DFT results

## Cs2SnF6 (P-3m1)
DFT (PBE) results
elastic stiffness constant C<sub>33</sub>: 24.69 GPa
elastic stiffness constant C<sub>44</sub>: 7.10 GPa
Poisson's ratio (Hill): 0.312
polycrystalline longitudinal sound velocity: 2.577 km/s
shear sound speed (polycrystalline): 1.346 km/s
Θ<sub>D</sub> (elastic): 163.3 K

## AlAgCu<sub>2</sub> (No. 164)
WC results
volume per atom: 13.7 A^3/atom